Computed values

- amorphous indium gallium zinc oxide with an atomic ratio of In:Ga:Zn = 2:1:3, In atom (with a share of the trapped electrons; neighbours O at 2.15, 2.24, 2.32 and 2.34 Å; nearest metal In at 3.35 Å; 1.91 Å from the defect) at an O vacancy (charge 0; the missing O was bonded to 3 In and 1 Zn; nearest metals In at 1.9 Å, Zn at 2.3 Å, In at 2.4 Å, In at 2.5 Å and Zn at 2.8 Å): r²SCAN ΔSCF (remark: not checked against measurements; a learned potential made the glass; it may ionize in a larger cell) core-level In 3d binding-energy shift (relative to its element's mean in the defect-free film) -0.70 eV
- amorphous indium gallium zinc oxide with an atomic ratio of In:Ga:Zn = 4:1:1, metal atom (of those within 4 Å) whose 1s level changes most at an O vacancy (charge +2): LAK ΔSCF on r²SCAN geometries (remark: not checked against measurements; a learned potential made the glass; without the cell's charged background, about 0.2 eV higher per unit of positive charge; most sites include a lasting rearrangement of the glass) core-level In 3d binding-energy shift (relative to its element's mean in the defect-free film, mean over 22 sites where that is In) 0.43 eV, core-level In 3d binding-energy shift (relative to its element's mean in the defect-free film, lowest of 22 sites where that is In) -0.68 eV, core-level In 3d binding-energy shift (relative to its element's mean in the defect-free film, highest of 22 sites where that is In) 0.90 eV